Simulation summary

With PBEsol on r2SCAN geometries, we obtain for substitutional Ca on the Ga site at the (0001) extrinsic stacking fault in gallium nitride (GaN) (P6_3mc, #186) (charge -1) (remark: not checked against measurements) a dopant segregation energy at the site closest to the fault plane, taken from the side of the polar fault with the lower dopant energy, negative values meaning segregation is favored of 0.357 eV and a dopant segregation energy at the most favorable site near the fault, taken from the side of the polar fault with the lower dopant energy, negative values meaning segregation is favored of 0.166 eV. With r2SCAN, we obtain for Fe_Cu at the unstable stacking fault along the 1/6[11-2] slip path on (111) in Cu (Fm-3m, #225) (remark: not checked against measurements) a ΔE_seg (site adjacent to the fault plane, nearest position, negative = segregation favored) of -0.011 eV and a change in fault energy per 1% of sites, estimated for a dilute random solid solution of -0.8 mJ/m². With r2SCAN, we obtain for substitutional Ir solute on the Ru site at a coherent (10-11) twin boundary in Ru (P6_3/mmc, #194) (remark: not checked against measurements) a segregation energy at the smaller site in the fault plane (negative = bound) of 0.004 eV and a segregation energy at the lowest-energy site near the fault (negative = bound) of -0.005 eV. With BEEF-vdW on rescaled rev-vdW-DF2 geometries, we obtain for O in place of one N atom 2.1 Å below the TiN(100) surface (remark: the same calculation in rev-vdW-DF2 missed its lab check on pure metals; run without spin, though it may be magnetic; reference state: run without spin, though it may be magnetic) an E_seg (vs. equivalent site 4.3 Å deep, negative when this site is preferred) of 0.39 eV. Calculations on Al substituting for In at the I1 intrinsic stacking fault on (0001) in indium nitride (InN) (P6_3mc, #186) (charge 0) with PBEsol on r2SCAN geometries (remark: not checked against measurements) yield a ΔE_seg (site adjacent to the fault plane, nearest position, negative = segregation favored) of 0.014 eV and a segregation energy at the lowest-energy site near the fault (negative = bound) of 0.001 eV. Calculations on Au_W at the unstable stacking fault along the 1/2[11-1] slip path on (112) in W (Im-3m, #229) with RPBE on r2SCAN geometries (remark: not checked against measurements; the reference site may not be converged) yield a ΔE_seg (site adjacent to the fault plane, nearest position, negative = segregation favored) of -1.364 eV. With r2SCAN, we obtain for interstitial carbon at an intrinsic stacking fault on the (111) plane of Rh (Fm-3m, #225) (remark: not checked against measurements) a segregation energy at the lowest-energy site in the fault (negative = bound) of 0.174 eV and a segregation energy at the lowest-energy site near the fault (negative = bound) of 0.017 eV. With PBEsol on rescaled r2SCAN geometries (VASP), we obtain for substitutional Sb on the Ge site at the (111) extrinsic stacking fault in Ge (Fd-3m, #227) (charge +1) (remark: not checked against measurements) a ΔE_seg (site adjacent to the fault plane, nearest position, negative = segregation favored) of -0.025 eV and a segregation energy at the lowest-energy site near the fault (negative = bound) of -0.052 eV. With r2SCAN, we obtain for In on Ir's site at the top of the slip by 1/6[11-2] on (111) in Ir (Fm-3m) (remark: not checked against measurements) a ΔE_seg (site adjacent to the fault plane, nearest position, negative = segregation favored) of -0.314 eV and a change in fault energy per 1% of sites, estimated for a dilute random solid solution of -15.3 mJ/m². With RPBE on rescaled rev-vdW-DF2 geometries, we obtain for the CoSi(100) slab with one In atom substituted at the Co site 3.0 Å below its Co/Si-terminated surface (remark: the same calculation in rev-vdW-DF2 missed its lab check on pure metals; metastable, as a structure with a displaced host atom lies over 1 eV lower) an E_seg (vs. equivalent site 4.3 Å deep, negative when this site is preferred) of -0.61 eV. With r2SCAN, we obtain for I on Te's site at the intrinsic stacking fault on (111) in CdTe (F-43m) (charge +1) (remark: not checked against measurements) a dopant segregation energy at the site closest to the fault plane, taken from the side of the polar fault with the lower dopant energy, negative values meaning segregation is favored of -0.004 eV and a dopant segregation energy at the most favorable site near the fault, taken from the side of the polar fault with the lower dopant energy, negative values meaning segregation is favored of -0.007 eV. With HSE06 on r2SCAN geometries, we obtain for substitutional Li on the Zn site at the (11-20) prismatic stacking fault in zinc oxide (ZnO) (P6_3mc, #186) (with a shift of 1/2[1-101], charge -1) (remark: not checked against measurements) a ΔE_seg (site adjacent to the fault plane, nearest position, negative = segregation favored) of -0.039 eV. With RPBE on rescaled rev-vdW-DF2 geometries, we obtain for B_Mo in MoSi2(110) (tetragonal, Mo/Si termination, site depth 2.3 Å) (B relaxes off the site) (remark: the same calculation in rev-vdW-DF2 missed its lab check on pure metals; metastable, as the impurity lies lower away from the site; reference state: metastable, as the impurity lies lower away from the site) an E_seg (vs. equivalent site 4.6 Å deep, negative when this site is preferred) of -0.88 eV. Calculations on P_Si at a triple Shockley stacking fault (3SSF) of type (5,3) on (0001) in C1 Si1 (P6_3mc, #186) (4H polytype, Zhdanov numbers counted towards the Si face, charge +1) with HSE06 on r2SCAN geometries (VASP) (remark: not checked against measurements; uncertain by about 0.01 eV from the potential step across the fault) yield an energy change on moving the guest from a bulk cubic site on its lower-energy side of the polar fault to the site nearest the fault plane (negative if bound) of 0.165 eV and an energy change on moving the guest from a bulk cubic site on its lower-energy side of the polar fault to the lowest-energy site near the fault (negative if bound) of 0.097 eV. With r2SCAN, we obtain for Sb on Ti's site at the I2 stacking fault on (0001) in Ti (P63/mmc) (remark: not checked against measurements; the reference site may not be converged) a ΔE_seg (site adjacent to the fault plane, nearest position, negative = segregation favored) of -0.468 eV. With PBEsol on rescaled r2SCAN geometries (VASP), we obtain for Tl on Si's site at the intrinsic stacking fault on (111) in Si (Fd-3m) (charge -1) (remark: not checked against measurements) a ΔE_seg (site adjacent to the fault plane, nearest position, negative = segregation favored) of -0.110 eV. Calculations on Si-terminated MnP-type RhSi(011) with Sn substituted for one Rh atom 0.8 Å below the surface (axes b < a < c, Sn relaxes off the site) with rev-vdW-DF2 (remark: this method missed its lab check on pure metals; reference state: a whole plane shifted sideways, so it may depend on the slab's size) yield an E_seg (vs. equivalent site 3.3 Å deep, negative when this site is preferred) of -1.62 eV. Calculations on substitutional In solute on the Mo site at a coherent (112) twin boundary in Mo (Im-3m, #229) with RPBE on r2SCAN geometries (remark: not checked against measurements) yield a ΔE_seg (site adjacent to the fault plane, nearest position, negative = segregation favored) of -0.184 eV and a segregation energy at the lowest-energy site near the fault (negative = bound) of -0.182 eV. Calculations on substitutional Fe solute on the Ga site at a coherent (111) twin boundary in gallium arsenide (GaAs) (F-43m, #216) (a rotation twin, charge 0) with HSE06 on r2SCAN geometries (VASP) (remark: not checked against measurements) yield a ΔE_seg (site adjacent to the fault plane, nearest position, negative = segregation favored) of -0.023 eV. Calculations on Sn_Au at the ISF on the (111) plane in Au (Fm-3m, #225) with r2SCAN (VASP) (remark: not checked against measurements) yield a ΔE_seg (site adjacent to the fault plane, nearest position, negative = segregation favored) of -0.085 eV. Calculations on C_N at the ISF on the (111) plane in aluminum nitride (AlN) (F-43m, #216) (charge -1) with HSE06 on r2SCAN geometries (VASP) (remark: not checked against measurements; uncertain by about 0.02 eV from the potential step across the fault) yield a dopant segregation energy at the site closest to the fault plane, taken from the side of the polar fault with the lower dopant energy, negative values meaning segregation is favored of 0.248 eV and a dopant segregation energy at the most favorable site near the fault, taken from the side of the polar fault with the lower dopant energy, negative values meaning segregation is favored of 0.001 eV. Calculations on Tl_Ga at the (110) APB in gallium antimonide (GaSb) (F-43m, #216) (charge 0) with r2SCAN (VASP) (remark: not checked against measurements) yield a ΔE_seg (site adjacent to the fault plane, nearest position, negative = segregation favored) of -0.072 eV. Calculations on In_Nb at the unstable stacking fault along the 1/2[1-11] slip path on (110) in Nb (Im-3m, #229) with r2SCAN (remark: not checked against measurements) yield a ΔE_seg (site adjacent to the fault plane, nearest position, negative = segregation favored) of 0.089 eV and a change in fault energy per 1% of sites, estimated for a dilute random solid solution of 15.1 mJ/m². With r2SCAN (VASP), we obtain for W_Al at the ISF on the (111) plane in Al (Fm-3m, #225) (remark: not checked against measurements; a relaxation didn't converge; the reference site may not be converged) a ΔE_seg (site adjacent to the fault plane, nearest position, negative = segregation favored) of -0.029 eV and a segregation energy at the lowest-energy site near the fault (negative = bound) of -0.060 eV. With r2SCAN, we obtain for N_Se at the ISF on the (111) plane in zinc selenide (ZnSe) (F-43m, #216) (charge -1) (remark: not checked against measurements) a dopant segregation energy at the site closest to the fault plane, taken from the side of the polar fault with the lower dopant energy, negative values meaning segregation is favored of 0.040 eV and a dopant segregation energy at the most favorable site near the fault, taken from the side of the polar fault with the lower dopant energy, negative values meaning segregation is favored of 0.013 eV. With r2SCAN+rVV10 on rescaled rev-vdW-DF2 geometries, we obtain for C in place of one Si atom 0.6 Å below the Ni-terminated δ-Ni2Si(100) surface (axes b < a < c) (remark: the same calculation in rev-vdW-DF2 missed its lab check on pure metals) an E_seg (vs. equivalent site 3.5 Å deep, negative when this site is preferred) of -0.68 eV. With HSE06 on r2SCAN geometries, we obtain for substitutional Ga solute on the In site at a coherent (111) twin boundary in indium arsenide (InAs) (F-43m, #216) (a rotation twin, charge 0) (remark: not checked against measurements) a ΔE_seg (site adjacent to the fault plane, nearest position, negative = segregation favored) of 0.015 eV and a segregation energy at the lowest-energy site near the fault (negative = bound) of 0.001 eV. Calculations on W on Zr's site at the I2 stacking fault on (0001) in Zr (P63/mmc) with RPBE on r2SCAN geometries (remark: not checked against measurements; a lower structure may be missing) yield a ΔE_seg (site adjacent to the fault plane, nearest position, negative = segregation favored) of -0.164 eV and a segregation energy at the lowest-energy site near the fault (negative = bound) of -0.175 eV. With PBEsol on r2SCAN geometries, we obtain for the W vacancy at the (110) stacking fault in tungsten silicide (WSi2) (I4/mmm, #139) (with a shift of 1/4[1-11]) (remark: not checked against measurements) a ΔE_seg (site adjacent to the fault plane, nearest position, negative = segregation favored) of 0.127 eV and a segregation energy at the lowest-energy site near the fault (negative = bound) of -0.384 eV. With PBEsol on r2SCAN geometries, we obtain for Hf on Ir's site at the antiphase boundary on (110) in IrAl (Pm-3m) (with a shift of 1/2[1-11], after sliding sideways from the ideal structure) (remark: not checked against measurements) a ΔE_seg (site adjacent to the fault plane, nearest position, negative = segregation favored) of -1.665 eV. Calculations on Nb_Sc at the (111) APB in Al3Sc intermetallic (Pm-3m, #221) (with a shift of 1/2[1-10]) with RPBE on rescaled r2SCAN geometries (VASP) (remark: not checked against measurements; the reference site may not be converged) yield a ΔE_seg (site adjacent to the fault plane, nearest position, negative = segregation favored) of -0.382 eV. With PBEsol on rescaled r2SCAN geometries (VASP), we obtain for the P vacancy at the intrinsic stacking fault on (111) in AlP (F-43m) (charge +1) (remark: not checked against measurements; uncertain by about 0.005 eV from the potential step across the fault) a dopant segregation energy at the site closest to the fault plane, taken from the side of the polar fault with the lower dopant energy, negative values meaning segregation is favored of 0.026 eV and a dopant segregation energy at the most favorable site near the fault, taken from the side of the polar fault with the lower dopant energy, negative values meaning segregation is favored of 0.018 eV.